wurtzite gallium mononitride, Ca_Ga-Be_i complex, charge +1, C1 but nearly Cs symmetry, local vibrational mode: the 2nd highest of 9 found about its light atoms by r²SCAN (remark: further local modes may be missing) → share of the mode's kinetic energy (on the defect's Be) 0.55, share of the mode's kinetic energy (on an N 1.67 Å from the defect's Be) 0.14, share of the mode's kinetic energy (on an N 1.68 Å from the defect's Be) 0.14, angle of the motion from the c axis (for the defect's Be) 90 degrees